{"formula": "iridium monosilicide", "sg": "Pnma", "case": "freestanding NW (wire axis ∥ [010], D = 0.74 nm), modeled as a periodic Ir₅Si₅ cell of 10 atoms", "xc": "PBEsol on rescaled r²SCAN geometries", "remark": "this method missed its lab check on elements' work functions", "Φ [eV]": 4.65}
{"formula": "ZrN", "sg": "Fm-3m", "case": "free-standing 0.81 nm diameter [110] nanowire, 14 atoms per repeat, as Zr7N7", "xc": "PBEsol on rescaled r²SCAN geometries", "remark": "this method missed its lab check on elements' work functions", "Φ [eV]": 3.49}
{"formula": "atomic titanium on Al-terminated gamma-TiAl(110)", "case": "periodic surface cell of 1.37 square nanometres", "xc": "rev-vdW-DF2", "remark": "lies above a mixture of thinner and denser layers in rev-vdW-DF2; the program warned about an electronic state", "work function at a coverage of 7.3 per nm² [eV]": 3.61, "average Bader charge per adsorbate at a coverage of 7.3 nm⁻² [e]": 0.42, "work function at a coverage of 8.8 per nm² [eV]": 3.72, "average Bader charge per adsorbate at a coverage of 8.8 nm⁻² [e]": 0.40}
{"formula": "tantalum monophosphide", "sg": "I4₁md", "case": "freestanding NW (wire axis ∥ [100], D = 1.2 nm), modeled as a periodic Ta₁₂P₁₂ cell of 24 atoms", "xc": "PBEsol on rescaled r²SCAN geometries", "remark": "this method missed its lab check on elements' work functions", "Φ [eV]": 4.39}
{"formula": "an adlayer of CN on Rh(111)", "case": "1.01 nm² cell", "xc": "rev-vdW-DF2", "work function at a coverage of 6.0 per nm² [eV]": 6.97, "average Bader charge per adsorbate at a coverage of 6.0 nm⁻² [e]": -0.46, "work function at a coverage of 7.0 per nm² [eV]": 7.35, "average Bader charge per adsorbate at a coverage of 7.0 nm⁻² [e]": -0.42, "work function at a coverage of 7.9 per nm² [eV]": 7.54, "average Bader charge per adsorbate at a coverage of 7.9 nm⁻² [e]": -0.41}
{"formula": "one Al atom on free-standing monolayer 1T-TiS2 with one S vacancy in the upper face", "case": "where it lands from above, in a periodic sheet of 47 atoms", "xc": "r²SCAN+rVV10", "work function on the side with the atom [eV]": 5.42}
{"formula": "an adlayer of N(CH3)3 on Al-terminated θ-CuAl2(001)", "case": "1.46 nm² cell", "xc": "rev-vdW-DF2", "work function at a coverage of 2.7 per nm² [eV]": 2.04, "average Bader charge per adsorbate at a coverage of 2.7 nm⁻² [e]": -0.16}
{"formula": "WSi2", "sg": "I4/mmm", "case": "free-standing 2.27 nm thick (110) film, 10 atomic layers", "xc": "r²SCAN", "remark": "this method missed its lab check on elements' work functions", "Φ [eV]": 4.17}
{"formula": "surface formed by adsorbing 10.6 I per nm² on clean NiSi(010) (Miller indices in the Pnma cell whose shortest axis is b)", "case": "in-plane supercell area: 1.13 nm2", "xc": "rev-vdW-DF2//r²SCAN+rVV10", "remark": "a rebuilt layer, which a real surface needn't reach; the starting surface has a lower form", "surface work function [eV]": 4.95, "Δφ vs. the unmodified surface [eV]": 0.08}
{"formula": "an adlayer of Al(CH3) on Ir(111)", "case": "1.03 nm² cell", "xc": "rev-vdW-DF2", "remark": "at best metastable in rev-vdW-DF2; a forced packing, past saturation", "work function at a coverage of 12.6 per nm² [eV]": 3.52, "average Bader charge per adsorbate at a coverage of 12.6 nm⁻² [e]": 1.27}
{"formula": "molybdenum", "sg": "Im3̄m", "case": "freestanding NW (wire axis ∥ [111], D = 2.11 nm), 61 atoms/cell", "xc": "RPBE on rescaled r²SCAN geometries", "remark": "this method missed its lab check on elements' work functions", "Φ [eV]": 4.26}
{"formula": "nickel disilicide", "sg": "Fm3̄m", "case": "freestanding NW (wire axis ∥ [100], D = 1.21 nm), modeled as a periodic Ni₁₆Si₃₂ cell of 48 atoms", "xc": "r²SCAN", "remark": "this method missed its lab check on elements' work functions", "Φ [eV]": 4.77}
{"formula": "osmium", "sg": "P6₃/mmc", "case": "unsupported 4.97-nm-thick nanosheet with (0001) faces, made, 23 monolayers", "xc": "r²SCAN", "remark": "this method missed its lab check on elements' work functions", "Φ [eV]": 5.35}
{"formula": "bare Ni(111) following hydrogen adsorption, 1.6 × 10¹⁴ cm⁻² H added", "case": "in-plane supercell area: 0.62 nm2", "xc": "RPBE//r²SCAN+rVV10", "remark": "r2SCAN+rVV10 missed its lab check on level shifts", "surface work function [eV]": 4.93, "Δφ vs. the unmodified surface [eV]": 0.01}
{"formula": "scandium trialuminide", "sg": "Pm3̄m", "case": "unsupported 0.71-nm-thick nanosheet with (111) faces, made, 3 atomic layers thick, top surface covered by an ordered fluorine overlayer at 3.5 atoms nm⁻²", "xc": "r²SCAN", "remark": "this method missed its lab check on elements' work functions", "(Φ_top + Φ_bottom)/2 [eV]": 4.29}
{"formula": "initially bare RuAl(110), after adsorbing 12.0 Br per nm²", "case": "1.00 nm² cell", "xc": "rev-vdW-DF2//r²SCAN+rVV10", "remark": "a rebuilt layer, which a real surface needn't reach; r2SCAN+rVV10 missed its lab check on level shifts; r2SCAN+rVV10's magnetism here may be an artefact", "surface work function [eV]": 6.32, "Δφ vs. the unmodified surface [eV]": 1.39}
{"formula": "N(CH₃)₂(ads) layer on C49-TiSi₂(021) (Si-term., a < c < b)", "case": "periodic surface cell of 1.36 square nanometres", "xc": "rev-vdW-DF2", "remark": "the surface itself rearranges; may be far too high, as forms that rebuild the surface were set aside", "work function at a coverage of 6.6 per nm² [eV]": 3.02, "average Bader charge per adsorbate at a coverage of 6.6 nm⁻² [e]": -0.79, "work function at a coverage of 7.4 per nm² [eV]": 3.07, "average Bader charge per adsorbate at a coverage of 7.4 nm⁻² [e]": -0.78}
{"formula": "an adlayer of CHC on Al-terminated Al3Ta(110)", "case": "1.4 nm² cell", "xc": "rev-vdW-DF2", "remark": "the surface itself rearranges; may be far too high, as forms that rebuild the surface were set aside", "work function at a coverage of 10.8 per nm² [eV]": 3.13, "average Bader charge per adsorbate at a coverage of 10.8 nm⁻² [e]": -1.75}
{"formula": "Cd adatom on suspended graphene with a 5-7 tilt grain boundary (misorientation angle 21.8°)", "case": "adsorption configuration, supercell of 96 atoms excluding the adatom", "xc": "r²SCAN+rVV10", "work function on the side with the atom [eV]": 4.49}
{"formula": "pseudomorphic Fe on Au(111)", "case": "2 monolayers", "xc": "r²SCAN+rVV10", "surface work function [eV]": 3.96, "shortest distance between the first layer and substrate Au atoms [angstrom]": 2.70, "average Bader charge of the first-layer atoms [e]": 0.32, "abs(μ_spin) per atom (Hirshfeld, top layer) [Bohr magnetons]": 3.09, "first moment of the top layer's d-projected DOS relative to EF [eV]": -1.10}
{"formula": "pseudomorphic Ni on bare TaC(100)", "case": "2 monolayers", "xc": "r²SCAN+rVV10", "surface work function [eV]": 4.59, "shortest distance between the first layer and substrate C atoms [angstrom]": 1.88, "average Bader charge of the first-layer atoms [e]": -0.01, "abs(μ_spin) per atom (Hirshfeld, top layer) [Bohr magnetons]": 0.90, "first moment of the top layer's d-projected DOS relative to EF [eV]": -1.64}
{"formula": "pseudomorphic Rh on Al(111)", "case": "3 monolayers", "xc": "r²SCAN+rVV10", "surface work function [eV]": 4.92, "shortest distance between the first layer and substrate Al atoms [angstrom]": 2.49, "abs(μ_spin) per atom (Hirshfeld, top layer) [Bohr magnetons]": 1.38, "first moment of the top layer's d-projected DOS relative to EF [eV]": -1.78}
{"formula": "adlayer of TaCp on Si-terminated TaSi2(10-12)", "case": "periodic surface cell of 2.04 square nanometres", "xc": "rev-vdW-DF2", "remark": "a forced packing, past saturation", "work function at a coverage of 3.9 per nm² [eV]": 3.58, "average Bader charge per adsorbate at a coverage of 3.9 nm⁻² [e]": 0.44}
{"formula": "adlayer of PtCp on Si-terminated PtSi(011) (axes b < a < c)", "case": "periodic surface cell of 1.58 square nanometres", "xc": "rev-vdW-DF2", "remark": "lies above a mixture of thinner and denser layers in rev-vdW-DF2", "work function at a coverage of 1.3 per nm² [eV]": 3.95, "average Bader charge per adsorbate at a coverage of 1.3 nm⁻² [e]": -0.53}
{"formula": "CoSi", "sg": "P213", "case": "free-standing 1.31 nm thick (100) film, 24 atomic layers, both faces Co/Si-terminated and cut 0.87 Å above the next Co/Si layer", "xc": "r²SCAN", "remark": "this method missed its lab check on elements' work functions; magnetic here, unlike the bulk, perhaps spuriously", "Φ [eV]": 4.52}
{"formula": "acetylacetonate adsorbates on ruthenium (101̄1)", "case": "1.59 nm² cell, acac: acetylacetonate", "xc": "rev-vdW-DF2", "work function at a coverage of 0.6 per nm² [eV]": 4.61, "average Bader charge per adsorbate at a coverage of 0.6 nm⁻² [e]": -1.04, "work function at a coverage of 1.3 per nm² [eV]": 4.17, "average Bader charge per adsorbate at a coverage of 1.3 nm⁻² [e]": -1.09, "work function at a coverage of 1.9 per nm² [eV]": 3.84, "average Bader charge per adsorbate at a coverage of 1.9 nm⁻² [e]": -1.12}
{"formula": "gold", "sg": "Fm3̄m", "case": "unsupported 0.48-nm-thick nanosheet with (111) faces, made, 2 monolayers", "xc": "RPBE on rescaled r²SCAN geometries", "remark": "this method missed its lab check on elements' work functions", "Φ [eV]": 5.26}
{"formula": "an adlayer of NH2 on Al/Ir-terminated IrAl(110)", "case": "1.02 nm² cell", "xc": "rev-vdW-DF2", "remark": "lies above a mixture of thinner and denser layers in rev-vdW-DF2", "work function at a coverage of 9.8 per nm² [eV]": 2.95, "average Bader charge per adsorbate at a coverage of 9.8 nm⁻² [e]": -0.64}
{"formula": "one Ti atom on free-standing graphene with a six-atom hole (one ring)", "case": "where it lands, in a periodic sheet of 66 atoms", "xc": "r²SCAN+rVV10", "work function on the side with the atom [eV]": 4.94}
{"formula": "bare Ag(111) following chlorine adsorption, 20.8 × 10¹⁴ cm⁻² Cl added", "case": "in-plane supercell area: 0.86 nm2", "xc": "RPBE//r²SCAN+rVV10", "remark": "a rebuilt layer, which a real surface needn't reach; r2SCAN+rVV10 missed its lab check on level shifts", "surface work function [eV]": 5.57, "Δφ vs. the unmodified surface [eV]": 1.31}
{"formula": "bare Cu(110) following sulfur adsorption, 16.7 × 10¹⁴ cm⁻² S added", "case": "in-plane supercell area: 0.72 nm2", "xc": "rev-vdW-DF2//r²SCAN+rVV10", "remark": "a rebuilt layer, which a real surface needn't reach; r2SCAN+rVV10 missed its lab check on level shifts", "surface work function [eV]": 5.43, "Δφ vs. the unmodified surface [eV]": 0.71}
{"formula": "NH* on Pt(111)", "case": "periodic surface cell of 1.29 square nanometres", "xc": "rev-vdW-DF2", "remark": "the surface itself rearranges", "work function at a coverage of 9.3 per nm² [eV]": 3.17, "average Bader charge per adsorbate at a coverage of 9.3 nm⁻² [e]": -0.48, "work function at a coverage of 11.7 per nm² [eV]": 3.14, "average Bader charge per adsorbate at a coverage of 11.7 nm⁻² [e]": -0.49}